Computed values

Q: What does HSE06@PBE give for MgNaSb (P4/nmm) (+2% uniaxial deformation along [110])?
A: The calculated bandgap is 1.59 eV.